PBEsol at r2SCAN's lattice predicts that the C_{Si}–B_{Si} pair in 4H-silicon carbide (4H structure, charge state +1, defect point group C1) (remark: the structure may be metastable in r2SCAN; the structure changed as it relaxed; further local modes may be missing) has a shortest C–C bond length at the defect of 1.524 Å and a mean B–C distance (defect B to 3 C neighbours) of 1.632 Å.